DFT results

According to HSE03, LiMnSnO4 [Pmc2_1] (AFM stacking of FM (001) layers) has a computed smallest direct gap of 2.433 eV and a largest on-site spin moment of 3.767 μB. At the PBEsol level, Ag2Cu3Al5 [C2/m] shows a density of states within about 0.2 eV of the Fermi energy of 0.216 states/eV per atom. According to r2SCAN+rVV10, CuGa [Pm-3m] has a density of states within about 0.2 eV of the Fermi energy of 0.331 states/eV per atom and a Fermi velocity averaged over the Fermi surface of 10.74 10⁵ m/s. According to r²SCAN, WC-type MoN [P-6m2] (+1% uniaxial strain along [1-100]) has a density of states within about 0.2 eV of the Fermi energy of 0.539 states/eV per atom, a Fermi velocity averaged over the Fermi surface of 6.352 10⁵ m/s, an E(ε) − E(0) of 1.619 meV atom⁻¹ and a stress along the uniaxial loading direction (positive for tension) of 5.295 GPa. According to PBE+U, K2Cr2MnO7 [P2_1] has a lattice parameter along the a axis of 5.699 Å, a b of 8.602 Å, a unit cell dimension c of 8.604 Å and a conventional unit cell angle β of 90.10 °. At the PBEsol level, Ba2LaNbO6 [C2/m] shows a lattice parameter along the a axis of 10.47 Å, a b of 6.054 Å, a unit cell dimension c of 6.145 Å, a crystal density of 6.277 g/cm^3, an average nearest-neighbor distance of 2.175 Å and a conventional unit cell angle β of 125.1 °. According to r²SCAN, CsFeMo2O8 [P-3m1] has a largest on-site spin moment of 4.150 μB. According to SevenNet-0 (machine-learned potential), CoCu3Al5 [P2/m] has a mean atomic volume of 15.5 Å3/atom. At the optB88-vdW level, NbSbO5 [Cc] shows a CBM effective mass of 0.79 m0. According to PBE0, Ca2BiTaO6 [P2_1/c] has a computed VBM–CBM gap of 1.71 eV. According to r2SCAN+rVV10, Pt3Ni3Pb2 [P-4m2] (remark: doubtful) has a density of states within about 0.2 eV of the Fermi energy of 0.369 states/eV per atom. At the MACE-MPA-0 (machine-learned potential) level, LaScNb2O8 [I-4] (+1.5% axial strain in the [001] direction) shows an E(ε) − E(0) of 0.924 meV atom⁻¹ and a stress along the uniaxial loading direction (positive for tension) of 1.554 GPa.